one-shot HSE06 on r2SCAN+rVV10 orbitals and geometries run on free-standing (112) slab of tetragonal (P42/nmc) HfO₂ with 8 cation layers, planes indexed using lattice constants 3.6, 3.6, 5.2 Å, after adsorption of 3 NH₃ on each face of the 36 Å² cell (remark: not checked against measurements; the film left that phase as it relaxed, and what it became depends on the search) finished: excess energy per surface area (mean of both faces, relative to the crystal and free NH3 at 0 K) = 0.058 J/m², energy relative to the bulk monoclinic (P21/c) phase and free NH3 at 0 K = 171.9 meV per cation, energy change from the bare film (per NH3 taken up, negative if favorable) = -1.237 eV
r2SCAN+rVV10 run on freestanding (001)-oriented ZrO₂ thin film 6 cation layers thick, cut from the ferroelectric orthorhombic Pca2_1 phase, polar c axis, 1 O replaced by NH per 27 Å² cell on each surface, faces labeled by the as-cut polarization (remark: not checked against measurements; the film left that phase as it relaxed, and what it became depends on the search) finished: excess energy per surface area (mean of both faces, relative to the crystal and free NH3 and H2O at 0 K) = 2.406 J/m², energy relative to the bulk monoclinic (P21/c) phase and free NH3 and H2O at 0 K = 702.8 meV per cation
PBEsol on r2SCAN+rVV10 geometries run on a free-standing (011) film of 7 cation layers cut from polar orthorhombic (Pca21) Hf0.5Zr0.5O2, polar axis c, Hf and Zr in alternate planes, bare (remark: not checked against measurements; includes the effect of the field from its faces' net charge; it may have no barrier to the lower form; only metastable) finished: excess energy per surface area (mean of both faces, relative to the crystal) = 1.679 J/m², energy relative to the bulk monoclinic (P21/c) phase = 616.3 meV per cation